compound, space group, functional, a-axis electron effective mass [mₑ], electron mass parallel to the b-axis [mₑ], electron effective mass along the c axis [mₑ]
PtGeAs, No. 61, r²SCAN, 0.55, 0.87, 1.2